compound & case & theory & remark & result \\
\hline
HCl on the AlN(10-10) surface, terminated by F on the outermost Al and H on the outermost N, one per atom & adsorbed without dissociation, 1.08/nm² & r2SCAN+rVV10 & - & shortest adsorbate-surface Cl(ads)···H(surf) contact (non-bonded) 2.61 Å; maximum change in Cl–H bond length upon adsorption 0.011 Å \\
Ge(100)-(2×1) with one SH and one H on each dimer (SH all on the same side of the row) and adsorbed SiCl$_{4}$ & adsorbed without dissociation, 0.78/nm² & r2SCAN+rVV10 & - & shortest adsorbate-surface Cl(ads)···H(surf) contact (non-bonded) 3.02 Å; maximum change in Si–Cl bond length upon adsorption 0.004 Å \\
Si(nPr)Cl3 adsorbed on α-cristobalite SiO2(101) with 4.9 single silanols per nm² & coverage 0.61 per nm², intact & r2SCAN+rVV10 & - & shortest adsorbate-surface Cl(ads)···H(surf) contact (non-bonded) 2.62 Å; maximum change in Si–Cl bond length upon adsorption 0.019 Å \\
adsorbed WCl$_{5}$ on 4H-SiC(0001):OH with every surface Si site bearing one OH & adsorbed without dissociation, 1.02/nm² & r2SCAN+rVV10 & an idealized termination & shortest adsorbate-surface Cl(ads)···H(surf) contact (non-bonded) 2.73 Å; maximum change in W–Cl bond length upon adsorption 0.008 Å \\